DFT-r2SCAN run on Hf2InC MAX phase in P63/mmc finished: spin polarisation of the current, negative for the minority spin = 0.0 %, lowest plasma frequency of any direction = 2.07 eV, highest plasma frequency of any direction = 4.94 eV, resistivity times mean free path = 20.3 10⁻¹⁶ Ω m², resistivity times mean free path, along the best axis = 15.1 10⁻¹⁶ Ω m², resistivity times mean free path, along the worst axis = 67.7 10⁻¹⁶ Ω m²